DFT results

At the r2SCAN+SOC level, C<sub>4</sub>H<sub>12</sub>AgCsN<sub>2</sub>O<sub>8</sub>S<sub>4</sub> (C2/c, #15) shows a VB spin splitting of 0.00 meV, a linear-in-k valence-band spin-splitting parameter of 0.00 eV Å, an energy separation of the spin-split conduction bands of 0.00 meV and a spin-splitting coefficient α<sub>CB</sub> of 0.00 eV Å.
According to GW (G0W0@r2SCAN), La<sub>3</sub>PdGa<sub>5</sub>O<sub>14</sub> (P321, #150) has a calculated band-gap energy of 4.0 eV.
According to r2SCAN shifted to the HSE06 gap, InTa(PO4)2 (C2/m) has a zero-frequency electronic refractive index of 1.81, an optical dielectric constant of 3.29, an index of refraction at 589 nm of 1.86, an optical birefringence (λ → ∞) of 0.041, an optical birefringence at 589 nm of 0.049 and an Abbe number of 24.
According to r2SCAN+rVV10, AgTe<sub>3</sub> (I4/mmm, #139) has a Fermi-level density of states g(E<sub>F</sub>) in the presence of SOC of 0.40 per eV per atom.
According to r2SCAN, LaZnGaAl<sub>2</sub> (I-4m2, #119) has an ε<sub>2</sub> at 3 eV excluding the intraband (Drude) term of 18 and an ε<sub>2</sub> at 5 eV excluding the intraband (Drude) term of 6.8.
At the r2SCAN level, BaSrZn2O2Se2 (P3m1) shows a 4p-projected electron count per Se site in the occupied bands of 5.3 and a normalized first moment of the occupied Se 4p projected density of states about the VBM of -1.80 eV.
According to r2SCAN, InSiTe<sub>3</sub> (C2/m, #12) has a bandgap (r2SCAN, SOC not included) of 0.79 eV.
According to r2SCAN+rVV10, Rb3PS4 (Pnma) has a b-axis hole effective mass of 3.3 m_0, a hole effective mass along the a axis of 3.7 m_0 and an effective mass of holes in the c direction of 7.4 m_0.
At the HSE06 level, BaNi<sub>3</sub>(P<sub>2</sub>O<sub>7</sub>)<sub>2</sub> (P2<sub>1</sub>/c, #14) shows a maximum absolute local magnetic moment on Ni (atomic-sphere integration) of 1.75 Bohr magnetons.
According to r2SCAN+rVV10, Sn7Te10 (R-3m) has an absorption cross section per particle volume (C<sub>abs</sub>/V) for a small sphere immersed in water, 400 to 700 nm of 10 μm²/μm³ and an absorption cross section per particle volume (C<sub>abs</sub>/V) for a small sphere immersed in water, 700 to 1350 nm of 7.2 μm²/μm³.
At the r2SCAN level, CuAu<sub>2</sub>Sn<sub>4</sub> (C2/m, #12) shows a 5p-projected electron count per Sn site in the occupied bands of 2.6 and a mean energy of the filled tin 5p states measured from the Fermi level of -3.54 eV.
At the r2SCAN level, Ag<sub>2</sub>Cr<sub>2</sub>TiSe<sub>6</sub> (P-31m, #162) shows a bulk elastic modulus of 64 GPa.
At the r2SCAN level, EuCuSn<sub>2</sub> (Cmcm, #63) shows a (ρλ)_max (worst transport axis) of 38.1 ×10⁻¹⁶ Ω m².
At the r2SCAN level, Hf<sub>2</sub>ZnIn (I4/mmm, #139) shows a real part of the dielectric function at 633 nm of -0.05 and an imaginary dielectric function ε<sub>2</sub>(633 nm) of 16.
According to r2SCAN+rVV10, RbGaCl<sub>4</sub> (Pnma, #62) has a rate of change of the band gap with pressure of 44.2 meV/GPa, a calculated band gap volume deformation potential of -0.66 eV, a calculated dE_g^dir/d ln V of -0.74 eV and a bulk modulus B of 14.9 GPa.
At the r2SCAN level, RbGeSbO<sub>5</sub> (Pna2<sub>1</sub>, #33) shows a shortest Ge–O distance of 1.74 Å, a shortest Sb–O distance of 1.96 Å and a shortest Rb–O distance of 2.76 Å.